Computed values

DFT (PBEsol) predicts that BaMgS2 in Pmmn has a harmonic mean of the directional hole effective masses of 0.565 m0, a modulus of rigidity (Hill average) of 26.93 GPa, a Hill Young's modulus EH of 69.11 GPa, an isotropic Poisson ratio (VRH) of 0.283 and a longitudinal wave velocity of the polycrystalline aggregate of 4.843 km/s.
r²SCAN+SOC gives a neutral Sn-on-Hf antisite (6-fold site) in Hf3SnN2 in P63/mmc (36-atom cell) a density of electronic states g(E) within roughly 0.4 eV on either side of the Fermi level of 0.271 states/eV per atom.
r2SCAN meta-GGA gives phosphorus replacing sulfur (P_S) (next to 1 Be and 3 Zn) in BeCdZn2S4 in No. 160 (on 1 of 16 sublattice sites) an a-axis lattice constant of 3.779 angstrom, a lattice constant c of 38.09 angstrom, a ⟨d⟩ from the doped site to its 4 NNs of 2.258 angstrom and a volumetric strain based on volume per atom of 0.116 %.
r2SCAN meta-GGA predicts that a (100) thin film of BaTiNiAs2 (t ≈ 12 Å, outermost Ti atoms replaced with Hf) has a calculated E_gap of 0.00 eV.
WC gives Sr3Ca4(101) surface in No. 139 (9.0 Å thick layer) a density of electronic states g(E) within roughly 0.2 eV on either side of the Fermi level of 1.057 states/eV per atom.
BEEF-vdW gives a neutral native nitrogen interstitial (N_i) in Zr4AsN2S in No. 187 (32-atom supercell, referenced to the pure elements) (remark: doubtful: it includes the strain energy of another functional's geometry) a ΔEf of 2.68 eV.
r2SCAN meta-GGA predicts that Ti5CrN6(010) surface in No. 12 (4.4 Å thick layer) (remark: not the ground state; doubtful) has a surface energy of 3.13 J/m2.
TM gives the (11-20) surface of SrPtTeO6 in P312 (5.2 Å film) an electron affinity χ of 5.81 eV.
HSE06 hybrid DFT predicts that tetragonal zircon BiVO4 in I41/amd has a calculated largest energy gap near the Fermi level of 3.870 eV and a calculated ε(lowest unoccupied) − ε(highest occupied) of 3.870 eV.
r2SCAN meta-GGA predicts that Ba4Sr3MgSi4 in No. 6 has an average distance from Sr to its 4 nearest neighbors of 3.210 angstrom and an average distance from Mg to its 4 nearest neighbors of 3.046 angstrom.
MACE-MPA-0+D3(BJ) (machine-learned potential) gives WMoSSe3 in No. 11 (remark: without LO-TO splitting) a maximum zone-center phonon frequency (no LO-TO splitting) of 395 cm⁻¹.
DFT (PBEsol) gives the (11-20) surface of wurtzite CdO in P63mc (9.1 Å film) a valence band maximum below the vacuum level of 5.93 eV.